Computed values

According to PET-MAD-S 1.6 (machine-learned potential), the tetragonal MgLaY(100) surface (I4mm) (film thickness 5.6 Å) has a specific surface energy of 0.93 J/m^2.
According to vdW-DF2, an iridium dopant on a titanium site in LiNbO3-type ZnTiO₃ (1/8 substitution) has a cell spin magnetic moment of 1 Bohr magnetons.